Simulation summary

1. MoNiSi in F-43m: DFT (PBE) volume per atom 14.7 Å³ per atom